Computed values

compound	symmetry	system	method	cell volume per atom [A^3/atom]
ordered Mg0.75Hg0.25Se	Cmmm	-	DFT-PBEsol	21.2
In5GaN2P2As2	P1	-	DFT-PBEsol	21.4
Na2TlPSe4	I-42m	at 2 gigapascals	DFT-HSE06	26.6
LaAu2Zn2	Fmmm	-	MACE-MPA-0 (machine-learned potential)	21.2